| crystal | case | theory | remark | infrared intensity (per cell, summed over both in-plane directions) [km/mol] |
|---|---|---|---|---|
| SiO2(101) (α-cristobalite, 4.9 single silanols/nm²) | band of the O-H stretch of OH bonded to Zr (the highest in wavenumber of 3 such; one mode per cell) at the reacting site before the step Zr-O-H* + HfCl4 → Zr-O-HfCl3* + HCl (earlier: ZrCl4 binds at O-H and loses Cl as HCl, then H2O replaces the grafted group's Cl with OH, releasing HCl (three times)), 1.6 nm² cell | DFT-PBEsol | not checked against measurements; rough, from few k-points | 77 |